{"compound": "H3NaRh", "space_group": "Pm-3m, no. 221", "method": "r2SCAN", "ρph(300 K) along the best-conducting direction (r2SCAN) [μΩ cm]": 1.19, "maximum-to-minimum directional resistivity ratio from the r²SCAN functional": 1, "phonon-limited resistivity at 77 K from the Ziman formula (r2SCAN) [μΩ cm]": 0.06, "temperature coefficient of the phonon-limited resistivity at 300 K in r2SCAN [% per K]": 0.816, "r2SCAN Drude scattering time τ at 300 K [fs]": 103.3, "unscreened plasma frequency ωp from the r²SCAN functional [eV]": 6.31}
{"compound": "Ga2Th", "space_group": "P6/mmm, no. 191", "method": "r2SCAN", "ρph(300 K) along the best-conducting direction (r2SCAN) [μΩ cm]": 18.83, "maximum-to-minimum directional resistivity ratio from the r²SCAN functional": 1.6, "phonon-limited resistivity at 77 K from the Ziman formula (r2SCAN) [μΩ cm]": 4.21, "temperature coefficient of the phonon-limited resistivity at 300 K in r2SCAN [% per K]": 0.35, "r2SCAN Drude scattering time τ at 300 K [fs]": 27.6, "unscreened plasma frequency ωp from the r²SCAN functional [eV]": 2.87}
{"compound": "AsSiTa", "space_group": "P4/nmm, no. 129", "method": "r2SCAN", "ρph(300 K) along the best-conducting direction (r2SCAN) [μΩ cm]": 42.26, "maximum-to-minimum directional resistivity ratio from the r²SCAN functional": 1.02, "phonon-limited resistivity at 77 K from the Ziman formula (r2SCAN) [μΩ cm]": 5.90, "temperature coefficient of the phonon-limited resistivity at 300 K in r2SCAN [% per K]": 0.38, "electron mean free time in the Drude model at 300 K [fs]": 15.1, "unscreened plasma frequency ωp from the r²SCAN functional [eV]": 2.76}
{"compound": "CPV2 MAX phase", "method": "r2SCAN", "ρph(300 K) along the best-conducting direction (r2SCAN) [μΩ cm]": 15.16}
{"compound": "CNZr2", "space_group": "P4/mmm, no. 123", "method": "r2SCAN", "ρph(300 K) along the best-conducting direction (r2SCAN) [μΩ cm]": 12.82, "maximum-to-minimum directional resistivity ratio from the r²SCAN functional": 1.19, "phonon-limited resistivity at 77 K from the Ziman formula (r2SCAN) [μΩ cm]": 1.02, "phonon-limited temperature coefficient of resistivity α (300 K) [% per K]": 0.47, "r2SCAN Drude scattering time τ at 300 K [fs]": 8.9, "unscreened plasma frequency ωp from the r²SCAN functional [eV]": 6.18}
{"compound": "hexagonal GePd2", "space_group": "P-62m, no. 189", "method": "r2SCAN", "ρph(300 K) along the best-conducting direction (r2SCAN) [μΩ cm]": 14.08, "maximum-to-minimum directional resistivity ratio from the r²SCAN functional": 1.3, "phonon-limited resistivity at 77 K from the Ziman formula (r2SCAN) [μΩ cm]": 3.46, "temperature coefficient of the phonon-limited resistivity at 300 K in r2SCAN [% per K]": 0.35, "electron mean free time in the Drude model at 300 K [fs]": 12.3, "unscreened plasma frequency ωp from the r²SCAN functional [eV]": 4.89}
{"compound": "NaGa4", "space_group": "I4/mmm", "method": "r2SCAN", "ρph(300 K) along the best-conducting direction (r2SCAN) [μΩ cm]": 10.38, "maximum-to-minimum directional resistivity ratio from the r²SCAN functional": 4.77, "phonon-limited resistivity at 77 K from the Ziman formula (r2SCAN) [μΩ cm]": 2.68, "temperature coefficient of the phonon-limited resistivity at 300 K in r2SCAN [% per K]": 0.35, "r2SCAN Drude scattering time τ at 300 K [fs]": 11.0, "unscreened plasma frequency ωp from the r²SCAN functional [eV]": 5.61}
{"compound": "CaGe2Ir2", "space_group": "I4/mmm, no. 139", "method": "r2SCAN", "ρph(300 K) along the best-conducting direction (r2SCAN) [μΩ cm]": 10.76, "maximum-to-minimum directional resistivity ratio from the r²SCAN functional": 1.84, "phonon-limited resistivity at 77 K from the Ziman formula (r2SCAN) [μΩ cm]": 2.59, "temperature coefficient of the phonon-limited resistivity at 300 K in r2SCAN [% per K]": 0.359, "r2SCAN Drude scattering time τ at 300 K [fs]": 16.8, "unscreened plasma frequency ωp from the r²SCAN functional [eV]": 4.34}
{"compound": "Th2CH3", "space_group": "P-3m1, no. 164", "method": "r2SCAN", "ρph(300 K) along the best-conducting direction (r2SCAN) [μΩ cm]": 49.33, "maximum-to-minimum directional resistivity ratio from the r²SCAN functional": 1.42, "phonon-limited resistivity at 77 K from the Ziman formula (r2SCAN) [μΩ cm]": 7.94, "temperature coefficient of the phonon-limited resistivity at 300 K in r2SCAN [% per K]": 0.413, "r2SCAN Drude scattering time τ at 300 K [fs]": 4.3, "unscreened plasma frequency ωp from the r²SCAN functional [eV]": 4.30}
{"compound": "CsCl-type HgLu", "method": "r2SCAN", "ρph(300 K) along the best-conducting direction (r2SCAN) [μΩ cm]": 20.25}
{"compound": "rocksalt BiLu", "space_group": "Fm-3m, no. 225", "method": "r2SCAN", "ρph(300 K) along the best-conducting direction (r2SCAN) [μΩ cm]": 25.50, "maximum-to-minimum directional resistivity ratio from the r²SCAN functional": 1, "phonon-limited resistivity at 77 K from the Ziman formula (r2SCAN) [μΩ cm]": 5.02, "temperature coefficient of the phonon-limited resistivity at 300 K in r2SCAN [% per K]": 0.347, "r2SCAN Drude scattering time τ at 300 K [fs]": 39.6, "unscreened plasma frequency ωp from the r²SCAN functional [eV]": 2.20}
{"compound": "MgPd2Sn", "space_group": "Fm-3m", "method": "r2SCAN", "ρph(300 K) along the best-conducting direction (r2SCAN) [μΩ cm]": 10.11, "maximum-to-minimum directional resistivity ratio from the r²SCAN functional": 1, "resistivity due to phonon scattering at 77 K, calculated with Ziman's formula [μΩ cm]": 2.15, "temperature coefficient of the phonon-limited resistivity at 300 K in r2SCAN [% per K]": 0.344, "r2SCAN Drude scattering time τ at 300 K [fs]": 8.5, "unscreened plasma frequency ωp from the r²SCAN functional [eV]": 7.56}
{"compound": "CNTi2", "space_group": "R-3m, no. 166", "method": "r2SCAN", "ρph(300 K) along the best-conducting direction (r2SCAN) [μΩ cm]": 12.73, "maximum-to-minimum directional resistivity ratio from the r²SCAN functional": 1.06, "resistivity due to phonon scattering at 77 K, calculated with Ziman's formula [μΩ cm]": 0.59, "temperature coefficient of the phonon-limited resistivity at 300 K in r2SCAN [% per K]": 0.50, "r2SCAN Drude scattering time τ at 300 K [fs]": 9.4, "unscreened plasma frequency ωp from the r²SCAN functional [eV]": 6.33}
{"compound": "CHfInTi", "space_group": "P6_3mc, no. 186", "method": "r2SCAN", "ρph(300 K) along the best-conducting direction (r2SCAN) [μΩ cm]": 9.22, "maximum-to-minimum directional resistivity ratio from the r²SCAN functional": 5.22, "phonon-limited resistivity at 77 K from the Ziman formula (r2SCAN) [μΩ cm]": 1.55, "temperature coefficient of the phonon-limited resistivity at 300 K in r2SCAN [% per K]": 0.405, "r2SCAN Drude scattering time τ at 300 K [fs]": 26.8, "unscreened plasma frequency ωp from the r²SCAN functional [eV]": 3.80}
{"compound": "ScIr2Al", "space_group": "Fm-3m", "method": "r2SCAN", "ρph(300 K) along the best-conducting direction (r2SCAN) [μΩ cm]": 8.40, "maximum-to-minimum directional resistivity ratio from the r²SCAN functional": 1, "phonon-limited resistivity at 77 K from the Ziman formula (r2SCAN) [μΩ cm]": 1.15, "temperature coefficient of the phonon-limited resistivity at 300 K in r2SCAN [% per K]": 0.39, "r2SCAN Drude scattering time τ at 300 K [fs]": 232.3, "unscreened plasma frequency ωp from the r²SCAN functional [eV]": 1.58}
{"compound": "LiMgPtAl", "space_group": "F-43m", "method": "r2SCAN", "ρph(300 K) along the best-conducting direction (r2SCAN) [μΩ cm]": 6.03, "maximum-to-minimum directional resistivity ratio from the r²SCAN functional": 1, "phonon-limited resistivity at 77 K from the Ziman formula (r2SCAN) [μΩ cm]": 0.87, "temperature coefficient of the phonon-limited resistivity at 300 K in r2SCAN [% per K]": 0.38, "r2SCAN Drude scattering time τ at 300 K [fs]": 14.0, "unscreened plasma frequency ωp from the r²SCAN functional [eV]": 7.62}
{"compound": "Au2Lu", "space_group": "I4/mmm, no. 139", "method": "r2SCAN", "ρph(300 K) along the best-conducting direction (r2SCAN) [μΩ cm]": 7.20, "maximum-to-minimum directional resistivity ratio from the r²SCAN functional": 1.25, "phonon-limited resistivity at 77 K from the Ziman formula (r2SCAN) [μΩ cm]": 1.76, "temperature coefficient of the phonon-limited resistivity at 300 K in r2SCAN [% per K]": 0.34, "electron mean free time in the Drude model at 300 K [fs]": 21.5, "unscreened plasma frequency ωp from the r²SCAN functional [eV]": 5.24}
{"compound": "MgPt3", "space_group": "Pm-3m", "method": "r2SCAN", "ρph(300 K) along the best-conducting direction (r2SCAN) [μΩ cm]": 13.03}
{"compound": "BeNi2Si", "space_group": "Fm-3m, no. 225", "method": "r2SCAN", "ρph(300 K) along the best-conducting direction (r2SCAN) [μΩ cm]": 7.90, "maximum-to-minimum directional resistivity ratio from the r²SCAN functional": 1, "phonon-limited resistivity at 77 K from the Ziman formula (r2SCAN) [μΩ cm]": 1.02, "temperature coefficient of the phonon-limited resistivity at 300 K in r2SCAN [% per K]": 0.39, "r2SCAN Drude scattering time τ at 300 K [fs]": 10.6, "unscreened plasma frequency ωp from the r²SCAN functional [eV]": 7.64}
{"compound": "P2ScZr", "space_group": "P4/mmm, no. 123", "method": "r2SCAN", "ρph(300 K) along the best-conducting direction (r2SCAN) [μΩ cm]": 15.73, "maximum-to-minimum directional resistivity ratio from the r²SCAN functional": 1.31, "phonon-limited resistivity at 77 K from the Ziman formula (r2SCAN) [μΩ cm]": 2.38, "temperature coefficient of the phonon-limited resistivity at 300 K in r2SCAN [% per K]": 0.381, "r2SCAN Drude scattering time τ at 300 K [fs]": 9.2, "unscreened plasma frequency ωp from the r²SCAN functional [eV]": 5.33}
{"compound": "PdRhTi4", "space_group": "Cmmm, no. 65", "method": "r2SCAN", "ρph(300 K) along the best-conducting direction (r2SCAN) [μΩ cm]": 16.68, "maximum-to-minimum directional resistivity ratio from the r²SCAN functional": 1.56, "phonon-limited resistivity at 77 K from the Ziman formula (r2SCAN) [μΩ cm]": 2.86, "temperature coefficient of the phonon-limited resistivity at 300 K in r2SCAN [% per K]": 0.37, "r2SCAN Drude scattering time τ at 300 K [fs]": 15.1, "unscreened plasma frequency ωp from the r²SCAN functional [eV]": 4.01}
{"compound": "Al4CaNi", "space_group": "Cmcm, no. 63", "method": "r2SCAN", "ρph(300 K) along the best-conducting direction (r2SCAN) [μΩ cm]": 8.11, "maximum-to-minimum directional resistivity ratio from the r²SCAN functional": 2.77, "resistivity due to phonon scattering at 77 K, calculated with Ziman's formula [μΩ cm]": 1.66, "temperature coefficient of the phonon-limited resistivity at 300 K in r2SCAN [% per K]": 0.378, "r2SCAN Drude scattering time τ at 300 K [fs]": 13.9, "unscreened plasma frequency ωp from the r²SCAN functional [eV]": 5.25}
{"compound": "Al2LiPd", "space_group": "Fm-3m, no. 225", "method": "r2SCAN", "ρph(300 K) along the best-conducting direction (r2SCAN) [μΩ cm]": 5.79, "maximum-to-minimum directional resistivity ratio from the r²SCAN functional": 1, "phonon-limited resistivity at 77 K from the Ziman formula (r2SCAN) [μΩ cm]": 0.69, "temperature coefficient of the phonon-limited resistivity at 300 K in r2SCAN [% per K]": 0.39, "electron mean free time in the Drude model at 300 K [fs]": 16.0, "unscreened plasma frequency ωp from the r²SCAN functional [eV]": 7.27}
{"compound": "BeCTh", "space_group": "P6_3/mmc, no. 194", "method": "r2SCAN", "ρph(300 K) along the best-conducting direction (r2SCAN) [μΩ cm]": 12.47, "maximum-to-minimum directional resistivity ratio from the r²SCAN functional": 1.87, "phonon-limited resistivity at 77 K from the Ziman formula (r2SCAN) [μΩ cm]": 1.82, "temperature coefficient of the phonon-limited resistivity at 300 K in r2SCAN [% per K]": 0.42, "electron mean free time in the Drude model at 300 K [fs]": 28.0, "unscreened plasma frequency ωp from the r²SCAN functional [eV]": 3.44}